DFT results

With transition-state theory on ωB97M-V//r²SCAN+rVV10, we obtain for the etch step PF3(g) → F (on 1 Hf) + PF2 (on 1 O) (PF3 breaking its P-F bond) on a-HfO2 surface, no adsorbates (1.19 nm² slab cell) (remark: not checked against measurements; a lower path may exist; one patch of a glass that a learned potential made) a log10 of the kinetic constant in s⁻¹ for the adsorbed molecule passing over the barrier at 25 °C of 10.0, a log10 of the kinetic constant in s⁻¹ for the adsorbed molecule passing over the barrier at 250 °C of 11.0 and a log10 of the kinetic constant in s⁻¹ for the adsorbed molecule passing over the barrier at 600 °C of 11.5.
Calculations on gaseous RhHCl⁻ (triplet, anion of: chlorohydridorhodium) with B2GP-PLYP-D3(BJ)//ωB97X-D3(BJ) (remark: the singlet is spin-contaminated, so the true gap is probably about twice this) yield a S–T gap E_singlet − E_triplet (without ZPVE) of 0.34 eV.
With PBEsol + Boltzmann transport with a constant mean free path, we obtain for Ir3Ge7 (space group Im-3m, cubic) (geometry optimized at the r²SCAN level) (remark: the same calculation in r2SCAN missed its lab check) an apparent charge-carrier density from the modulus of the mean Hall constant at 295 K of 0.0964 ×10²² cm⁻³ and a Hall mobility at 295 K normalized to a 1 nm mean free path of 7.45 cm²/Vs.
Calculations on C on B's site beside an adatom of H in free-standing monolayer h-BN with dielectric-dependent range-separated hybrid r²SCAN (remark: a charge is only barely stable) yield a stable charge state at midgap Fermi level of 0.00 e, a most positive thermodynamically stable charge of 2 e and a smallest stable q (signed) of -1 e.
Calculations on the third transition state in the aqueous cleavage of the Si-O bond of Si(OH)2F-OSiH3 (a cluster model of SiO2) by water (helped by H3PO4) (3 further explicit waters, etchant at 1 mol/L, associative path; at this point: H transfer) with ωB97M-V/SMD//B3LYP-D4 yield a Wiberg bond index (WBI) for the Si-O bond to the departing group of 0.43, an IAO atomic charge at the Si centre of 1.92 e and an IAO charge on the leaving O of -0.92 e.
Calculations on the reaction CH3F* → CH3* + F* on Ir(211) with optB88-vdW//rev-vdW-DF2 (remark: the same calculation in rev-vdW-DF2 missed its lab check) yield an activation barrier relative to the adsorbed reactant of 1.11 eV and a TS energy vs. gas-phase reactant of 0.72 eV.
With r²SCAN (VASP), we obtain for Te substituting for Ge at the (111) coherent twin boundary in Ge (space group Fd-3m, cubic) (charge state 0) (remark: not checked against measurements; the reference site may not be converged; the charge may not stay on the guest; a lower structure may be missing) a segregation energy at the site closest to the fault plane (negative = bound) of -0.121 eV, a segregation energy at the lowest-energy site near the fault (negative = bound) of -0.271 eV and a Δγ per 1% of sites (dilute random solution estimate) of -6.3 mJ/m².
With HSE06 on r²SCAN geometries, we obtain for an O atom (neighbours Ga at 1.82 Å (which has 3 O), Zn at 1.96 Å (4 O), In at 2.19 Å (5 O); 1.95 Å from the defect) at an O vacancy (charge +1; the missing O was bonded to 3 Ga; nearest metals Ga at 1.9 Å, Ga at 1.9 Å, Ga at 2.2 Å, Ga at 2.9 Å and Zn at 3.4 Å) in amorphous phase of InGaZnO4 (3 K/ps quench) (remark: a learned potential made the glass; this form is never the stable one in HSE06) a l = 0 component of the spin population in the atom's PAW augmentation sphere of 0.004 electrons and a p component of the local spin magnetization in the PAW sphere of 0.066 electrons.
With r2SCAN, we obtain for an unsupported 0.71-nm-thick nanosheet with (111) faces, made of Ag (space group Fm-3m, cubic) (thickness 3 ML, temperature 300 K, current direction [10-1]) (remark: not checked against measurements) a width-normalized ballistic conductance at ΔE_F = -0.2 eV of 8.17 G₀/nm, a width-normalized ballistic conductance at ΔE_F = -0.1 eV of 8.60 G₀/nm, a width-normalized ballistic conductance at ΔE_F = +0.1 eV of 8.88 G₀/nm and a width-normalized ballistic conductance at ΔE_F = +0.2 eV of 8.77 G₀/nm.
Calculations on a titanium–oxygen divacancy (v_Ti–v_O) in rutile (TiO2) (charge state -2) with r2SCAN (remark: such values missed their lab check, which had only other elements) yield an initial-state Ti 2p BE shift vs. pristine bulk (one atom, 2.5 Å from defect center) of -0.47 eV, an initial-state Ti 2p BE shift vs. pristine bulk (one atom, 3.0 Å from defect center) of -0.46 eV, an initial-state Ti 2p BE shift vs. pristine bulk (one atom, 3.3 Å from defect center) of -0.33 eV, an initial-state Ti 2p BE shift vs. pristine bulk (one atom, 3.6 Å from defect center) of -0.58 eV and an initial-state Ti 2p BE shift vs. pristine bulk (one atom, 4.4 Å from defect center) of -0.38 eV.
Calculations on one Zn adatom on pseudomorphic 2 ML Zn/Cu(111) with r²SCAN+rVV10 (remark: this method missed its lab check on metal adatoms; the added element's arrangement is assumed) yield a ΔE_ads from the free atom (negative = exothermic) of -0.423 eV.
Calculations on H at an interstitial site in amorphous In-Zn oxide (In:Zn = 1:3 at. ratio) with HSE06 (relaxed in HSE06) (remark: a learned potential made the glass; not checked against measurements; leaves out levels buried in the valence band; some of its traps are shallow in r2SCAN, and may ionise in a larger cell) yield a standard deviation over sites of the filled Kohn-Sham defect level (charge -1, as a hydroxyl beside two trapped electrons) of 0.30 eV.
With harmonic transition-state theory on rev-vdW-DF2, we obtain for the reaction step from Al(CH3)3Cl* and MoCl4* to Al(CH3)2Cl* and Mo(CH3)Cl4* on the Mo(321) facet (remark: this method missed its lab check on barriers; the barrier may be far too high, as the path may not begin at the reactant's lowest pose; only an estimate, as no saddle converged; further bonds break past the saddle) a log10 of the forward reaction rate per site in s⁻¹ at unit coverages and 200 °C of -1.1, a log10 of the forward reaction rate per site in s⁻¹ at unit coverages and 300 °C of 1.3, a log10 of the forward reaction rate per site in s⁻¹ at unit coverages and 400 °C of 3.0 and a common logarithm of the rate constant of the back reaction in s⁻¹ per site, at 300 °C and unit coverages of -0.2.
With HSE06, we obtain for a Si atom (bonded to 3 N at 1.67 to 1.73 Å and 1 O at 1.77 Å; at the interface) in a stack of amorphous Al2O3 on amorphous Si3N4 (remark: one small model of the interface) a ground-state intrinsic atomic orbital (IAO) charge on the silicon atom of 1.54 e.
With transition-state theory on r²SCAN+rVV10, we obtain for the reaction [C5H7O2]* + Mo(NMe2)4 → NMe2* + [C5H7O2]Mo(NMe2)3 (Mo(NMe2)4 = tetrakis(dimethylamido)molybdenum) at a full inhibitor layer of acetylacetone (enol) (bound by Hacac + NH2* → C5H7O2* + NH3; 3.4 per nm²) on amorphous Si3N4, surface groups: 4.3 NH2/nm² + 4.3 NH/nm² (in-plane cell area 1.16 nm², pressure of the gas 10 Pa) (remark: not checked against measurements; from a constrained structure, not a true saddle; its edge-sharing tetrahedra may be unusually reactive; one patch of a glass that a learned potential made; the slab has a lower form; with estimated vibrations) an Arrhenius activation energy of the reaction from the adsorbed state at 250 °C of 5.46 eV, a log10 A (s⁻¹), reaction from the adsorbed state, 250 °C of 13.1, a log10 of the rate constant from the adsorbed state in s⁻¹ at 250 °C of -39.6 and a log10 of the reactive sticking probability at 250 °C of -50.6.
With PBEsol on r²SCAN+rVV10 geometries, we obtain for the VN(110)/w-AlN(0001)/VN(110) heterostructure under short-circuit boundary conditions (monodomain ferroelectric 8 cation layers thick, rocksalt-structured VN strained to be commensurate with it, sharp interfaces) (remark: the same calculation in HSE06 missed its lab check; the electrode is strained by up to 7.3%; an electrode reconstructed) an electron Schottky barrier height with polarization pointing away from the interface of 2.54 eV, an n-type Schottky barrier with polarisation pointing towards the interface of 2.10 eV, a depth of the valence-band maximum below the electrode Fermi level (P away from the interface) of 1.66 eV and a p-type Schottky barrier with polarisation pointing towards the interface of 2.10 eV.
With r2SCAN, we obtain for interstitial H in wurtzite GaN (space group P63mc) (charge +1) (remark: such values missed their lab check) an initial-state N 1s BE shift vs. pristine bulk (one atom, 1.0 Å from defect center) of 0.93 eV, an initial-state N 1s core-level binding-energy shift relative to the perfect crystal, averaged over 3 atoms 2.7 Å from the defect center of 0.63 eV, an initial-state N 1s core-level binding-energy shift relative to the perfect crystal, averaged over 6 atoms 3.3 Å from the defect center of 0.37 eV and an initial-state N 1s BE shift vs. pristine bulk (one atom, 4.3 Å from defect center) of 0.73 eV.
With HSE06-D3//r²SCAN+rVV10, we obtain for atomic N adsorbed on hydroxylated β-Ga2O3(010), with 5.8 terminal OH and 5.8 bridging OH per nm² (coverage of 0.73 nm⁻²) (remark: not checked against measurements; at best metastable, as a reacted form is lower in r2SCAN+rVV10; a bond of the surface opens) an adsorption energy (negative if bound) of -1.21 eV and an adsorption energy per half N2 molecule consumed, free N2 as reference of 3.70 eV.
With RPBE on rescaled r²SCAN geometries, we obtain for a hydrogen interstitial defect (H_i) in OsAl (space group Pm-3m, cubic) (p(H2) = 1 bar, compound formation neglected) (remark: not checked against measurements) a log10 of the hydrogen solubility (atoms per host atom) at 100 °C of -13.3, a log10 of the hydrogen solubility (atoms per host atom) at 400 °C of -8.6 and a log10 of the hydrogen solubility (atoms per host atom) at 800 °C of -6.5.
Calculations on O2* dissociation into 2 O* on the Al/Sc-terminated Al3Sc(111) surface with harmonic transition-state theory on optB88-vdW//rev-vdW-DF2 (remark: the same calculation in rev-vdW-DF2 missed its lab check on barriers; it probably has a faster way to split) yield a log10 of the rate constant of the forward reaction in s⁻¹ at 200 °C of 13.0, a log10 of the rate constant of the forward reaction in s⁻¹ at 300 °C of 13.0, a log10 of the rate constant of the forward reaction in s⁻¹ at 400 °C of 13.0, a common logarithm of the rate constant of the back reaction in s⁻¹ per site, at 300 °C and unit coverages of -35.6 and a log10 of the probability of reaction per surface impingement from the gas at 300 °C of 0.0.
With B3LYP-D4/C-PCM with 12 explicit outer waters, we obtain for the C4H6NO4 monoanion in an aqueous medium (singlet, protonated at amine N; ligand, in any protonation state: L-aspartate) a mean number of H-bonds donated by the solute to the outer waters of 1.7 and a mean H-bond count with outer waters (solute as acceptor) of 7.3.
With harmonic transition-state theory on optB88-vdW//rev-vdW-DF2, we obtain for the reaction SiH3SiH2* → SiH3* + SiH2* on Si-terminated tetragonal MoSi2(112) (remark: the same calculation in rev-vdW-DF2 missed its lab check on barriers) a log10 of the rate constant of the forward reaction in s⁻¹ at 200 °C of 5.6, a log10 of the rate constant of the forward reaction in s⁻¹ at 300 °C of 6.8, a log10 of the rate constant of the forward reaction in s⁻¹ at 400 °C of 7.7 and a common logarithm of the rate constant of the back reaction in s⁻¹ per site, at 300 °C and unit coverages of 3.3.
With one-shot HSE06 on r²SCAN+rVV10 orbitals and geometries, we obtain for a free-standing (110) film of 6 cation layers cut from tetragonal (P42/nmc) Hf0.5Zr0.5O2 (indexed on a 3.6 × 3.6 × 5.2 Å cell, Hf and Zr in alternate planes, with 1 × (O replaced by 2 Cl) on each face per 26 Å² cell) (remark: not checked against measurements) a bulk energy of the parent phase with respect to monoclinic P21/c bulk of 125.9 meV per cation.
With r2SCAN, we obtain for V_Al on the Al–Lu-terminated L1_2 Al3Lu(100) surface (most stable termination, unreconstructed) (remark: not checked against measurements; uses lower magnetic states in which it wasn't relaxed) an effective formation energy E_f,eff at T = 300 °C, referenced to the stoichiometric bulk of 1.26 eV.
With r²SCAN+rVV10, we obtain for the reaction Ga* + 3 F* + Al(CH3)3(g) → Ga vacancy + GaF2(CH3)(g) + AlF(CH3)2(g) at a top Ga atom (originally bonded to 5 F) on GaF3(01-12) at its fivefold site (2.01 nm² cell) (remark: this method missed its lab check on which materials etch) an overall reaction energy, normalised to the number of atoms removed of 3.14 eV.
Calculations on an O atom (bonded to 1 In, 1 Ga and 1 Zn; 3.20 Å from the defect) at interstitial H (charge -1; as a hydroxyl; nearest metals Ga at 2.4 Å, Ga at 2.5 Å, Zn at 2.6 Å, Zn at 2.7 Å and In at 2.8 Å) in amorphous In-Ga-Zn oxide (In:Ga:Zn = 1:3:2) with HSE06 on r²SCAN geometries (remark: such values missed their lab check; a learned potential made the glass; metals trap two of the electrons, and in HSE06 such forms are almost never as stable as charge +1) yield a ¹⁷O quadrupole coupling C_Q (eQV_zz/h) of 3.32 MHz.
Calculations on the reaction CH3CH2I* → CH2CH2I* + H* on Ni(111) with RPBE//rev-vdW-DF2 (remark: further bonds break past the saddle) yield an activation barrier relative to the adsorbed reactant of 1.23 eV and a TS energy vs. gas-phase reactant of 1.07 eV.
Calculations on an isolated pair of neutral Kr and Au atoms (lowest electronic state found, head-on collision, by centre-of-mass energy) with scalar-relativistic LDA (remark: not checked against measurements) yield an apsis of the collision at 1000 eV of 0.705 Å and an apsis of the collision at 3000 eV of 0.516 Å.
Calculations on Ni at a (10-12)[1-210] STGB in hcp Ru (Ru-site substitution, solute areal density 2.92 nm⁻²) with PBEsol + Landauer transport (remark: the same calculation in r2SCAN missed its lab check on pure metals' clean boundaries; may not be converged) yield a change in specific resistance relative to the clean grain boundary of -0.038 fΩ m², an areal resistance of 0.506 fΩ m², a mean reflection coefficient for electrons of 46.7 % and an area-normalized Landauer conductance of 0.9218 ×10¹⁵ S/m².
With r²SCAN+rVV10, we obtain for one triplet O2 molecule in non-crystalline SiC hydrogenated to 42 at.% H (cell formula Si40C44H60) (remark: not checked against measurements; the glass is a bond-switching model; the search can miss sites where the gas takes an electron or reacts) an E_sol (most stable site, vs. free gas, < 0 if bound, median of 5 cells) of -0.17 eV and a ZPE-corrected solution energy at the most stable site (relative to the free gas, negative if bound, median of 5 cells) of -0.14 eV.
With transition-state theory on r²SCAN+rVV10, we obtain for RuO4 adsorbed on a full inhibitor layer of (dimethylamino)dimethyl(octyl)silane (bound by SiMe2(nOct)(NMe2) + H* → SiC10H23* + C2H7N; 0.7 per nm²) on SiOCH, modeled as methylated amorphous SiO2 with 2.8 Si-CH3 and 1.4 OH per nm² (in-plane cell area 1.45 nm², pressure of the gas 10 Pa) (remark: not checked against measurements; one patch of a glass that a learned potential made; the slab may have a lower form; with estimated vibrations) a log10 of the equilibrium fractional coverage of the molecular (non-dissociated) precursor state at 250 °C, ignoring its reactions of -8.0.
Calculations on a silicon dopant on a boron site (Si_B) in cubic BP (q = +1, defect density 1×10²⁰ cm⁻³, without phonon-carrier scattering) with PBEsol (partly with r²SCAN force constants) + T-matrix and Boltzmann transport (remark: the same calculation in r2SCAN missed its lab check on dopants that give free carriers) yield an average rate of phonon scattering by defects at 1.5 THz of 0.024 ns⁻¹, an average rate of phonon scattering by defects at 2 THz of 0.081 ns⁻¹, an average rate of phonon scattering by defects at 3 THz of 0.48 ns⁻¹, an average rate of phonon scattering by defects at 4 THz of 2.1 ns⁻¹, an average rate of phonon scattering by defects at 6 THz of 79 ns⁻¹ and an average rate of phonon scattering by defects at 8 THz of 99 ns⁻¹.